First-principles data

compound, space group, system, functional, remark, result, experiment
CH2C(O)CHCCH(ads) → CH2C(O)CHC(ads) + CH(ads) on Mo(110), -, -, r2SCAN+rVV10//rev-vdW-DF2, the same calculation in rev-vdW-DF2 missed its lab check, "forward barrier E_a,fwd, referenced to the adsorbed reactant 0.87 eV", -
amorphous Ga-Zn-O with Ga:Zn = 1:5, -, "Zn atom (bonded to 4 O; 3.47 Å from the defect) at interstitial H (charge +1; as a hydroxyl; nearest metals Ga at 2.3 Å, Zn at 2.6 Å, Ga at 2.7 Å, Zn at 2.9 Å and Zn at 3.1 Å)", LAK on r2SCAN geometries, such values missed their lab check; a learned potential made the glass, C_Q(⁶⁷Zn) -24.7 MHz, -
In-site-doped InP (F-43m) with 6.1×10²⁰ Cd atoms per cm³ (3.12% of that sublattice), -, "periodic dopant array, charge state q = 0, cell fixed to the undoped r2SCAN+rVV10 lattice, no SOC", DFT-r2SCAN, not checked against measurements, free-hole count per dopant 1, -
reaction HCOOH* → CHOH* + O* on Rh(211) precovered with 1.7 hfac per nm², -, "1.78 nm² cell, hfac: hexafluoroacetylacetonate", r2SCAN+rVV10//rev-vdW-DF2, the same calculation in rev-vdW-DF2 missed its lab check on clean surfaces' barriers; the search may have missed a lower arrangement of the layer; the slab's lower magnetic state isn't used, "forward barrier E_a,fwd, referenced to the adsorbed reactant 1.20 eV; reverse activation barrier from the separately adsorbed products 1.04 eV", -
bare W(110), -, "reaction Hf(NEtMe)4 → Hf(NEtMe)3* + NEtMe* (Hf(NEtMe)4 = tetrakis(ethylmethylamido)hafnium) at a full inhibitor layer of bis(dimethylamino)dimethylsilane (bound by SiMe2(NMe2)2 → SiC4H12N* + C2H6N*; 1.3 per nm²), 1.48 nm² cell", optB88-vdW//r2SCAN+rVV10, "not checked against measurements; an unconfirmed saddle; the inhibitors move aside, over an unknown barrier; the top may be a constrained point on the way into the layer", "energy of the transition state with respect to the separated reactants 1.87 eV; ΔE‡ (from the adsorbed state) 2.94 eV; E_TS(inhibited) − E_TS(uninhibited), each at its best site 4.55 eV", -
single Cl-for-O substitution in a low-density model of amorphous InGaZnO4 at 5.53 g/cm³, -, "O site originally coordinated by Ga (1.86 Å), Zn (1.96 Å) and In (2.11 Å)", DFT-r2SCAN, a learned potential made the glass; not checked against measurements; one site in one model, "reaction energy for filling the oxygen vacancy with ½Cl2 (charge state 0 → +1, Fermi level at the CBM, negative if favorable) -2.72 eV; reaction energy for filling the oxygen vacancy with ½Cl2 (charge state +2 → +1, Fermi level at the CBM, negative if favorable) -2.49 eV", -
α-cristobalite SiO2(101) surface with a single-silanol density of 4.9 nm⁻², -, "reaction O-Hf(C5H5)(NMe2)2* + NH2 → O-Hf(C5H5)(NMe2)(NMeCH2)* + NH3 (hydrogen abstraction by a radical; following O-H* + HfCp(NMe2)3 → O-Hf(C5H5)(NMe2)2* + HNMe2; the grafted Hf is bonded to one O of the surface), slab model with a 1.63 nm² lateral cell", ωB97M-V//r2SCAN+rVV10, not checked against measurements; depends on whether the radical takes a hydrogen bond, transition-state energy relative to the adsorbed state 0.30 eV; E_TS − E(separated reactants) 0.15 eV; reverse activation barrier measured from the adsorbed final state 1.17 eV; overall energy barrier including desorption (largest rise from any state to a later one) 0.30 eV, -
the gas-phase dissociative ionization e⁻ + IrCp(CO)(NCMe) → IrCp(NCMe)⁺ + CO + 2 e⁻, -, NCMe: acetonitrile, PBE0-D3(BJ)//ωB97X-D3(BJ), not checked against measurements, thermodynamic threshold (T = 0 K) 8.58 eV, -
a-Si3N4 slab terminated by NH2 (4.3 nm⁻²) and NH (4.3 nm⁻²), -, "ethanethiol adsorbed, 1.16 nm² of surface per supercell", transition-state theory on HSE06-D3(BJ)//r2SCAN+rVV10, not checked against measurements; one patch of a glass that a learned potential made; the slab has a lower form, Arrhenius activation energy of molecular desorption at 250 °C 0.66 eV; log10 of the first-order rate constant for molecular desorption in s⁻¹ at 150 °C 8.6; log10 of the first-order rate constant for molecular desorption in s⁻¹ at 250 °C 10.1; log10 of the first-order rate constant for molecular desorption in s⁻¹ at 350 °C 11.2; log10 of the first-order rate constant for molecular desorption in s⁻¹ at 450 °C 11.9, -
Ti2SnC MAX phase, -, -, RPBE + Boltzmann transport, the same calculation in r2SCAN missed its lab check, "electron-phonon resistivity at 673 K along [100] 31.5 micro-ohm cm; electron-phonon resistivity at 673 K along [001] 81.4 micro-ohm cm; average electrical resistivity over crystal directions at 673 K, phonon scattering only 39.6 micro-ohm cm", -
the aqueous cleavage of the Ge-O bond of GeCl2(OH)-OGeH3 (a cluster model of GeO2) by HF with H3O⁺, -, "3 further explicit waters, etchant at 1 mol/L, its parts already together, associative path", B3LYP-D4/C-PCM, this method missed its lab check, Gibbs free energy increase at 25 °C between the two points that define the ωB97M-V barrier 37.3 kJ mol⁻¹, -
"Hf0.5Zr0.5O2 in the monoclinic P21/c structure, Ca content 3.12% of cation sites, oxygen-vacancy content 1.56% compensating and 1.56% uncompensated, per oxygen site", -, "fully relaxed, single Zr16Hf15CaO62 SQS", DFT-r2SCAN, not checked against measurements, E − E_Pca2_1 -40.6 meV per formula unit, -
c-Si, -, "substitutional Pd paired with H in an interstitial position (Pd_Si–H_i), charge -1, atom: Si with 3 Si at 2.32 to 2.35 Å and 1 Pd at 2.37 Å, 2.1 Å from the defect", HSE06 ΔSCF on r2SCAN geometries, such values missed their lab check; the ground state's spin is unsure; one k-point can split like atoms by about 0.3 eV; the frozen core may make Si's shifts 10 to 20% too large, "E_B(Si 2p) − E_B(Si 2p, perfect crystal) -0.78 eV", -
monoclinic ZrO2, "P2_1/c, monoclinic", -, optB88-vdW//rev-vdW-DF2, not checked against measurements, formation enthalpy -3.73 eV atom⁻¹, formation enthalpy = -1100.6 kJ/mol (baddeleyite)
Au, Fm-3m, "(100) surface, 16.5 Å slab, relaxed in the 1×1 cell, cut between atomic planes 2.06 Å apart", DFT-r2SCAN, -, vacuum work function 5.10 eV, "work function = 5.22 eV (fcc, single crystal, (100) face)"
La on Hf's site in a stack of amorphous HfO2 and amorphous SiO2 between TiN(001) electrodes with 1.7 more O per nm², -, "11.2 Å from the electrode's outer plane at interface 2 (with the amorphous SiO2) and 0.3 Å from the boundary between the oxides, in the amorphous HfO2, at a site bonded to 6 O, 8.6×10¹³ per cm²", DFT-HSE06, one site in one model; includes a wider rearrangement of the stack; a hybrid's energy for a metal is a doubtful reference; not checked against measurements, "formation energy for an electron chemical potential equal to the electrode Fermi level, using double-hcp La and hcp Hf as elemental references -1.59 eV", -
the gas-phase abstraction MoBr4 + SiH3 → MoBr3 + SiH3Br, -, -, ωB97M-V//ωB97X-D3(BJ), -, ratio of the Eckart tunneling-corrected to the uncorrected rate constant for the highest TS at 100 °C 1; ratio of the Eckart tunneling-corrected to the uncorrected rate constant for the highest TS at 200 °C 1; ratio of the Eckart tunneling-corrected to the uncorrected rate constant for the highest TS at 300 °C 1; ratio of the Eckart tunneling-corrected to the uncorrected rate constant for the highest TS at 400 °C 1, -
interstitial F at the Σ3 (112)[1-10] symmetric tilt grain boundary in CsCl-type NiAl, -, with 4.98 solute atoms per square nanometre, LAK + Landauer transport, the same calculation in r2SCAN missed its lab check on pure metals' clean boundaries; the solute changed the boundary's structure; may not be converged, change in specific resistance relative to the clean grain boundary 0.806 fΩ m²; specific resistance (resistance × area) 1.11 fΩ m²; mean electron reflection probability 53.7 %; Landauer–Büttiker conductance per unit area 0.4834 ×10¹⁵ S/m², -
HCl attack on a Ge(OH)3-OSiH3 cluster representing oxidized SiGe with Ge–O bond rupture in aqueous medium, -, "reactants plus 3 explicit H2O, preformed etchant complex conc. 1 M, associative mechanism", LC-ωPBE-D3(BJ)/SMD//B3LYP-D4, this method missed its lab check, "ΔG_RC relative to isolated reactants (T = 25 °C) 15.7 kJ mol⁻¹; free energy of the Ge–Cl bond-forming transition state TS1 relative to the isolated reactants at 25 °C 33.4 kJ mol⁻¹; Gibbs free energy of the first intermediate (adduct) relative to the separated reactants at 25 °C 25.9 kJ mol⁻¹; ΔG‡ of TS2 (2 H transfers) measured from the separated reactants at 25 °C 32.5 kJ mol⁻¹; ΔG of the second intermediate vs. separated reactants (adduct, 25 °C) 33.5 kJ mol⁻¹; G(TS3, Ge-O breaking) − ΣG(isolated reactants) at 25 °C 37.5 kJ mol⁻¹", -
amorphous In-Ga-Zn oxide (In:Ga:Zn = 1:3:2), -, "O atom (bonded to 2 Ga and 1 Zn; 2.71 Å from the defect) at an O vacancy holding two H (charge 0; as two H on metals; the missing O was bonded to 1 Ga and 3 Zn; nearest metals Ga at 1.8 Å, Zn at 2.0 Å, Zn at 2.2 Å, Zn at 2.2 Å and Ga at 3.0 Å)", DFT-r2SCAN, such values missed their lab check; a learned potential made the glass, nuclear quadrupole coupling constant C_Q of ¹⁷O 4.66 MHz; electric field gradient asymmetry parameter 0.34, -
Mg at the coincidence interface of Cu(111) with β-Si3N4(0001), -, "one solute atom per 0.50 nm², matched at 9:1 surface cells, rotated by 0°, Si3N4 strained by -0.3% and -0.3%", DFT-PBEsol, "the same calculation in r2SCAN missed its lab check; an idealized interface, with no sites tried inside the Si3N4; the conductor would break within itself first; the fracture surfaces are metastable", "free-surface minus interface segregation energy per solute atom (Rice-Wang, negative = embrittling), with the solute on the Cu fracture surface -0.21 eV", -
alpha-Al2O3, "R-3c, rhombohedral", "Au in an interstitial position (Au_i), μ_tot(q = +3) = 0 μB, μ_tot(q = +2) = 1 μB, q = +2 in a metastable atomic configuration", DFT-r2SCAN, the same atoms are lower as another defect, configuration-coordinate difference ΔQ between the q = +3 and q = +2 equilibrium geometries 1.82 amu^½ Å; largest shift in atomic position between the relaxed +3 and +2 charge states 0.17 Å, -
gaseous Ir(EtCp)(CO)2, -, name: dicarbonyl(ethylcyclopentadienyl)iridium, ωB97X-D3(BJ), -, vibrational zero-point energy 4.336 eV, -
formation of the MoO(NH2)2⁺/O⁻ ion pair in electron collisions with free MoO2(NH2)2 molecules, -, -, PBE0-D3(BJ)//ωB97X-D3(BJ), not checked against measurements, thermodynamic threshold (T = 0 K) 12.17 eV, -
oxygen vacancy in amorphous Ga–Zn–O (Ga:Zn = 1:2), -, average of 4 O sites with 4 nearest-neighbor Zn, DFT-HSE06, a learned potential made the glass; not checked against measurements; the RPA puts such levels lower in energy, "transition level (+2/0) below E_c 0.30 eV; CTL (+2/0) depth from the CBM, including any downhill hop at each charge 0.24 eV; ε(+2/0) below the CBM, with both charge states at the same site 0.32 eV", -
antipolar orthorhombic (Pbca) ZrO2 with Sc on 3.12% of the cation sites and Ta on 3.12% of the cation sites, -, "stress-free, one quasi-random Zr30ScTaO64 cell", DFT-r2SCAN, not checked against measurements, "smallest pseudocubic lattice constant 5.037 Å; pseudocubic lattice parameter b_pc, with a_pc ≤ b_pc ≤ c_pc 5.092 Å; length of the longest pseudocubic cell edge 5.262 Å", -
one Ga atom on free-standing pristine monolayer 1T-HfS2, -, -, RPBE on r2SCAN+rVV10 geometries, the same calculation in r2SCAN+rVV10 missed its lab check, "binding strength at the deepest site, measured from the isolated atom (positive if bound) 1.83 eV", -
clean copper (100) versus OH-terminated amorphous SiO2 (4.1 OH/nm²), -, "initial uptake of HfCl4 after the inhibitor aniline (100 Pa; a full layer wherever it stays), at 10 Pa precursor", transition-state theory on optB88-vdW//r2SCAN+rVV10 (no better than guessing on published processes), "r2SCAN+rVV10 missed its lab check on sticking probabilities; first steps on ideal surfaces, not a film's selectivity; one patch of a glass that a learned potential made; the limits are for a further step that takes 1 s or no time; the slab has a lower form; this approach missed its lab check on selectivity; uptake on Cu(100) may be too high", "lower bound on log10(r_uptake on Cu(100) / r_uptake on SiO2) at 150 °C -9.6; lower bound on log10(r_uptake on Cu(100) / r_uptake on SiO2) at 250 °C -7.8; lower bound on log10(r_uptake on Cu(100) / r_uptake on SiO2) at 350 °C -9.0; upper bound on log10 of the uptake-rate ratio, Cu(100) to SiO2, at 150 °C -6.8; upper bound on log10 of the uptake-rate ratio, Cu(100) to SiO2, at 250 °C 0.0; upper bound on log10 of the uptake-rate ratio, Cu(100) to SiO2, at 350 °C 0.1", -
gas-phase HCl activation by RuCl2(CO)2 through oxidative addition to yield RuHCl3(CO)2, -, -, transition-state theory with Eckart tunneling on ωB97M-V//ωB97X-D3(BJ), this method missed its lab check on rates; may be far slower at low pressure, log₁₀ of the second-order rate constant (cm³ molecule⁻¹ s⁻¹) in the infinite-pressure limit at 100 °C -23.1; log₁₀ of the second-order rate constant (cm³ molecule⁻¹ s⁻¹) in the infinite-pressure limit at 200 °C -21.0; log₁₀ of the second-order rate constant (cm³ molecule⁻¹ s⁻¹) in the infinite-pressure limit at 300 °C -19.5; log₁₀ of the second-order rate constant (cm³ molecule⁻¹ s⁻¹) in the infinite-pressure limit at 400 °C -18.5, -
an isolated pair of neutral N and S atoms, -, "lowest electronic state found, positive if the S end is positive", scalar-relativistic r2SCAN, -, permanent dipole moment (PDM) at R = 0.35 Å -4.14 D; permanent dipole moment (PDM) at R = 0.4 Å -4.09 D; permanent dipole moment (PDM) at R = 0.45 Å -4.03 D; permanent dipole moment (PDM) at R = 0.5 Å -3.98 D; permanent dipole moment (PDM) at R = 0.6 Å -3.90 D; permanent dipole moment (PDM) at R = 0.7 Å -1.96 D, -
the gas-phase reaction Bi(OiPr)3 + NH3 → Bi(NH2)(OiPr)2 + iPrOH, -, -, transition-state theory on CCSD(T)//PBE0-D3(BJ), not checked against measurements; the barrier from the reactants' complex may be much higher, log10 of the pseudo-first-order rate constant in s⁻¹ at 100 Pa of co-reactant and 200 °C -2.8; log10 of the pseudo-first-order rate constant in s⁻¹ at 100 Pa of co-reactant and 300 °C -1.8; log10 of the pseudo-first-order rate constant in s⁻¹ at 100 Pa of co-reactant and 400 °C -1.1, -
reaction Ru(tmm)(CO)2* → Ru(CO)2* + tmm* on Al-terminated RuAl(100), -, tmm: trimethylenemethane, harmonic transition-state theory on rev-vdW-DF2, this method missed its lab check on barriers, "log10 of the reverse rate constant in s⁻¹ at 300 °C, per site at unit coverages 7.5", -